Simulation summary

RPBE on r²SCAN geometries run on Zr [#194], Mo substituting for Zr at the I2 intrinsic stacking fault on (0001) (remark: not checked against measurements; a lower structure may be missing) finished: segregation energy at the site closest to the fault plane (negative = bound) = -0.066 eV, minimum segregation energy among sites near the fault, negative if attractive = -0.140 eV
BEEF-vdW on rescaled rev-vdW-DF2 geometries run on one H_Ti substitutional defect at 0.2 Å depth under the TiN(100) surface, vacancy formation included, H at the side of the vacancy (remark: the same calculation in rev-vdW-DF2 missed its lab check on pure metals; reference state: run without spin, though it may be magnetic) finished: energy of the impurity at this site relative to the same kind of site 4.2 Å deep (negative means more stable here) = -0.38 eV
BEEF-vdW on rescaled rev-vdW-DF2 geometries run on one Sc atom filling a single Al vacancy in the top atomic layer of the Al-terminated (100) facet of NiAl (remark: the same calculation in rev-vdW-DF2 missed its lab check on pure metals) finished: energy of the impurity at this site relative to the same kind of site 5.7 Å deep (negative means more stable here) = -1.34 eV
BEEF-vdW on rescaled rev-vdW-DF2 geometries run on one H atom filling a single Si vacancy in the top atomic layer of the Si-terminated (011) facet of IrSi, lattice parameters b < a < c, off-centre H in the vacancy, with vacancy formation (remark: the same calculation in rev-vdW-DF2 missed its lab check on pure metals; reference state: a whole plane shifted sideways, so it may depend on the slab's size) finished: energy of the impurity at this site relative to the same kind of site 4.5 Å deep (negative means more stable here) = -1.14 eV
HSE06 on r²SCAN geometries run on Ge [Fd-3m], interstitial Co at the intrinsic stacking fault on (111), charge +1 (remark: not checked against measurements) finished: ΔE_seg, most favourable site in the fault, negative values favouring segregation = 0.162 eV